Computed values

DFT (r2SCAN) run on InPb2NbO6 (indium lead niobium oxide) in P4/mmm (remark: doubtful) finished: effective mass of electrons = 0.48 m_e